DFT results

DFT-r2SCAN predicts that Ge4Sc2Ti3 (100) (Pnma) has a workfunction of 3.68 eV. r²SCAN+rVV10 predicts that InGaBr3 (P21/c) has a shear modulus μ of 5 GPa and an E of 14 GPa. r²SCAN+rVV10 predicts that Se16TaW7 (P-6m2) has a shear modulus μ of 38 GPa and an E of 91 GPa. DFT-r2SCAN gives MgPRu (Pnma) a fully quasi-harmonic mean linear thermal expansivity at room temperature computed with r2SCAN of 10.3 ×10⁻⁶ K⁻¹ and a degree of cancellation of the positive thermal expansivity contribution by negative-γ phonon modes at room temperature (r2SCAN meta-GGA) of 0.00 %. r²SCAN+U predicts that a neutral O vacancy in ZnNiAs2O7 (P21/c) has a vacancy-induced change in total magnetic moment of 0.00 μ_B. DFT-PBEsol gives BiSc2Te (010) (Pbcm) a surface energy γ of 0.81 J m-2. DFT-HSE06 gives Zn2In2Se5 (R3m) a calculated E_gap of 0.54 eV. DFT-r2SCAN predicts that Au5Pd7 (C2/m) has a calculated E_gap of 0.00 eV.